DFT results

lithium aluminum selenide (space group P-4m2) was studied in LMBJ (remark: doubtful), where its orientationally averaged effective hole mass (harmonic average) equals 1.148 m_0.
Within r²SCAN+D4, CsCdHgGaSe4 (space group C2) is found to have an effective mass of electrons of 0.24 m_0.
Within r²SCAN+D3(BJ), SrZn2 (space group Cmmm) (remark: doubtful: the cell's symmetry or starting geometry may have kept it from a lower structure) is found to have a density of states N(E) averaged over approximately E_F ± 0.4 eV of 0.663 states/eV per atom.
BeAg2I4 (space group I-42m) was studied in PET-MAD-S 1.6 (machine-learned potential), where its bulk modulus equals 15 GPa.